Simulation summary

compound, system, functional, remark, result
(111) face of bare aluminum, "ordered monolayer of the phosphonic acid C18H39O3P (R-PO(OH)2 → RPO3* + H2, R = octadecyl)", r2SCAN+rVV10 on rev-vdW-DF2 geometries, "not checked against measurements; a thicker slab binds a little more weakly; a small difference, which magnifies errors", grafting energy per additional molecule between grafting densities of 3.63 and 4.15 nm⁻² (negative = favourable) -5.3 eV
"diamond(111), with one H on each top C atom", "ordered monolayer of the alkyne C20H38 (C-H* + R-C≡CH → C-CH=CHR*, R = octadecyl)", rev-vdW-DF2, "not checked against measurements; a small difference, which magnifies errors", grafting energy per additional molecule between grafting densities of 3.65 and 4.56 nm⁻² (negative = favourable) -2.8 eV; grafting energy per additional molecule between grafting densities of 4.56 and 5.21 nm⁻² (negative = favourable) -3.0 eV
bare rutile SnO2(110), "ordered monolayer of the phosphonic acid C7H9O3P (R-PO(OH)2 → RPO3H* + H*, R = benzyl, H* on a surface anion)", r2SCAN+rVV10 on rev-vdW-DF2 geometries, "not checked against measurements; sensitive to the slab's thickness; a small difference, which magnifies errors; at one density or more, a proton has passed between the heads, so the equation gives their average form; at one density or more, protons moved, so the layer isn't quite the equation's product", grafting energy per additional molecule between grafting densities of 2.33 and 3.11 nm⁻² (negative = favourable) -2.3 eV
bare rutile GeO2(110), "ordered monolayer of the phosphonic acid C12H27O3P (R-PO(OH)2 → RPO3H* + H*, R = dodecyl, H* on a surface anion)", rev-vdW-DF2, "not checked against measurements; sensitive to the slab's thickness; a small difference, which magnifies errors", grafting energy per additional molecule between grafting densities of 2.80 and 3.74 nm⁻² (negative = favourable) -2.4 eV